harmonic transition-state theory on optB88-vdW//rev-vdW-DF2 run on the reaction Ru(cyclo[C(C(CH3)2)CHCHC(CH3)CHCH])(chd)* → Ru(chd)* + cyclo[C(C(CH3)2)CHCHC(CH3)CHCH]* on Ru(0001), chd: 1,3-cyclohexadiene (remark: the same calculation in rev-vdW-DF2 missed its lab check on barriers; a bond is so stretched that an adsorbate may be little more than its pieces; the path may not begin at the reactant's pose; no saddle was found on the path) finished: 200 °C forward rate constant, log10(k/s⁻¹) = 13.0, 300 °C forward rate constant, log10(k/s⁻¹) = 13.1, 400 °C forward rate constant, log10(k/s⁻¹) = 13.1
harmonic transition-state theory on r2SCAN+rVV10//rev-vdW-DF2 run on reaction CH3OH* → CH3* + OH* on Ir(111) precovered with 1.9 (EtCp) per nm², in-plane cell area 1.61 nm² (remark: the same calculation in rev-vdW-DF2 missed its lab check on clean surfaces' barriers) finished: 200 °C forward rate constant, log10(k/s⁻¹) = -8.0, 300 °C forward rate constant, log10(k/s⁻¹) = -4.5, 400 °C forward rate constant, log10(k/s⁻¹) = -2.0, base-10 logarithm of the per-site reverse rate constant in s⁻¹ at 300 °C and unit coverages = -6.8, log10 of the reactive sticking probability at 300 °C, assuming no blocking by the layer = -14.3
harmonic transition-state theory on optB88-vdW//rev-vdW-DF2 run on MoO(C2H5)Cl2 + H → MoOCl2 + C2H6 reaction with all species adsorbed on Mo(110) (remark: the same calculation in rev-vdW-DF2 missed its lab check on barriers; the saddle is only one stage's, and another may be higher; DFT didn't follow the whole path) finished: log10 of the site-normalized forward rate constant in s⁻¹ at unit coverages, 200 °C = -1.9, log10 of the site-normalized forward rate constant in s⁻¹ at unit coverages, 300 °C = 0.7, log10 of the site-normalized forward rate constant in s⁻¹ at unit coverages, 400 °C = 2.5, base-10 logarithm of the per-site reverse rate constant in s⁻¹ at 300 °C and unit coverages = 2.7
harmonic transition-state theory on rev-vdW-DF2 run on F atom transfer from adsorbed WO2F2 to the Si-terminated (112) surface of tetragonal WSi2, leaving WO2F* (remark: this method missed its lab check on barriers; the barrier may be too low, as DFT didn't follow the whole path) finished: 200 °C forward rate constant, log10(k/s⁻¹) = 8.4, 300 °C forward rate constant, log10(k/s⁻¹) = 9.1, 400 °C forward rate constant, log10(k/s⁻¹) = 9.6, base-10 logarithm of the per-site reverse rate constant in s⁻¹ at 300 °C and unit coverages = 1.5, log10 of the fraction of gas-phase collisions with the surface that lead to reaction at 300 °C = 0.0
harmonic transition-state theory on r2SCAN+rVV10//rev-vdW-DF2 run on the reaction TiCl4* → TiCl3* + Cl* on Si-terminated C54-TiSi2(111) precovered with 8.8 Si per nm², 1.36 nm² cell (remark: the same calculation in rev-vdW-DF2 missed its lab check on clean surfaces' barriers; may be too fast, as any rise to the separated fragments isn't counted) finished: 200 °C forward rate constant, log10(k/s⁻¹) = 8.8, 300 °C forward rate constant, log10(k/s⁻¹) = 9.4, 400 °C forward rate constant, log10(k/s⁻¹) = 9.7, log10 of the fraction of gas-phase collisions with the surface that lead to reaction at 300 °C = -2.2
harmonic transition-state theory on rev-vdW-DF2 run on the reaction CH3OH* + Cl* → CH3O* + HCl* on Rh(211) (remark: this method missed its lab check on barriers; freeing the products takes more than this barrier; only an estimate, as no saddle converged; a reactant or product has no intact minimum) finished: log10 of the site-normalized forward rate constant in s⁻¹ at unit coverages, 200 °C = 0.5, log10 of the site-normalized forward rate constant in s⁻¹ at unit coverages, 300 °C = 2.7, log10 of the site-normalized forward rate constant in s⁻¹ at unit coverages, 400 °C = 4.3
harmonic transition-state theory on RPBE//rev-vdW-DF2 run on the reaction CH3NCH* → CH3N* + CH* on Co(0001) (remark: the barrier may be too low, as DFT didn't follow the whole path) finished: 200 °C forward rate constant, log10(k/s⁻¹) = 2.6, 300 °C forward rate constant, log10(k/s⁻¹) = 4.5, 400 °C forward rate constant, log10(k/s⁻¹) = 5.8, base-10 logarithm of the per-site reverse rate constant in s⁻¹ at 300 °C and unit coverages = 1.6
harmonic transition-state theory on rev-vdW-DF2 run on reaction Al(CH3CH(CH2)CH3)(N(CH3)2)* → Al(N(CH3)2)* + CH3CH(CH2)CH3* on Al-terminated Al3Ta(110) (remark: this method missed its lab check on barriers) finished: 200 °C forward rate constant, log10(k/s⁻¹) = 1.5, 300 °C forward rate constant, log10(k/s⁻¹) = 3.3, 400 °C forward rate constant, log10(k/s⁻¹) = 4.6, base-10 logarithm of the per-site reverse rate constant in s⁻¹ at 300 °C and unit coverages = 10.6
harmonic transition-state theory on optB88-vdW//rev-vdW-DF2 run on CH2CO + O → CHCO + OH reaction with all species adsorbed on Ni(111) (remark: the same calculation in rev-vdW-DF2 missed its lab check on barriers) finished: log10 of the site-normalized forward rate constant in s⁻¹ at unit coverages, 200 °C = 2.7, log10 of the site-normalized forward rate constant in s⁻¹ at unit coverages, 300 °C = 4.5, log10 of the site-normalized forward rate constant in s⁻¹ at unit coverages, 400 °C = 5.8, base-10 logarithm of the per-site reverse rate constant in s⁻¹ at 300 °C and unit coverages = 2.8
harmonic transition-state theory on optB88-vdW//rev-vdW-DF2 run on F atom transfer from adsorbed SiFN(CH3)2 to the Si-terminated (112) surface of tetragonal MoSi2, leaving SiN(CH3)2* (remark: the same calculation in rev-vdW-DF2 missed its lab check on barriers; the surface itself rearranges) finished: 200 °C forward rate constant, log10(k/s⁻¹) = 3.7, 300 °C forward rate constant, log10(k/s⁻¹) = 5.5, 400 °C forward rate constant, log10(k/s⁻¹) = 6.8
harmonic transition-state theory on optB88-vdW//rev-vdW-DF2 run on the reaction WCl2* → WCl* + Cl* on W(110) (remark: the same calculation in rev-vdW-DF2 missed its lab check on barriers) finished: 200 °C forward rate constant, log10(k/s⁻¹) = 5.3, 300 °C forward rate constant, log10(k/s⁻¹) = 6.7, 400 °C forward rate constant, log10(k/s⁻¹) = 7.7, base-10 logarithm of the per-site reverse rate constant in s⁻¹ at 300 °C and unit coverages = 7.0
harmonic transition-state theory on rev-vdW-DF2 run on reaction Si(CH3)(N(C(CH3)(NCH3))(CH3))* → Me-amd* + SiCH3* on Cu(111), Me-amd: N,N'-dimethylacetamidinate (remark: this method missed its lab check on barriers) finished: 200 °C forward rate constant, log10(k/s⁻¹) = 7.6, 300 °C forward rate constant, log10(k/s⁻¹) = 8.4, 400 °C forward rate constant, log10(k/s⁻¹) = 9.0, base-10 logarithm of the per-site reverse rate constant in s⁻¹ at 300 °C and unit coverages = 9.9
harmonic transition-state theory on rev-vdW-DF2 run on decomposition of chemisorbed or physisorbed CH2NH2 to surface-bound CHNH2 and H on Al/Sc-terminated Al3Sc(111) (remark: this method missed its lab check on barriers) finished: 200 °C forward rate constant, log10(k/s⁻¹) = 2.5, 300 °C forward rate constant, log10(k/s⁻¹) = 4.3, 400 °C forward rate constant, log10(k/s⁻¹) = 5.6, base-10 logarithm of the per-site reverse rate constant in s⁻¹ at 300 °C and unit coverages = 1.7